Simulation summary

Compound  Space group  Theory  Theoretical band gap [eV]  observed
ZnIn2SnP4  I-42m  HSE06 hybrid DFT  1.46  -
Pb2CdTeO6  C2/c  HSE06 hybrid DFT  3.21  -
ordered AgGaTe0.5S1.5  C2  HSE06 hybrid DFT  1.91  -
Ga2Al2SiO8  C2/m  HSE06 hybrid DFT  5.36  -
rhombohedral arsenic tritelluride  -  G0W0 with spin-orbit coupling  0.29  As2Te3 (amorphous): optical gap = 0.83 eV (298 K, Tauc gap)
Zr2AuSb3  P-4m2  r2SCAN meta-GGA  0.00  -
HfSiO4  I41/amd  r²SCAN+rVV10  5.98  HfSiO4 (amorphous): band gap = 6.0 eV
cadmium sulfite  P21/c  HSE06 with spin-orbit coupling  4.92  -